First-principles data

compound & symmetry & method & shear elastic modulus [GPa] & elastic modulus (E) [GPa] \\
\hline
monoclinic Cr1 Li2 Nb1 O8 V2 & C2/c, #15 & r²SCAN & 65 & 167 \\
CrNiSi & Pnma & PBEsol & 95 & 243 \\
monoclinic B1 Mg1 Ni1 O4 & P2_1/c, #14 & r²SCAN+U & 72 & 187 \\
tetragonal Ga1 Mn2 Ni1 & I4/mmm, #139 & r²SCAN & 55 & 142 \\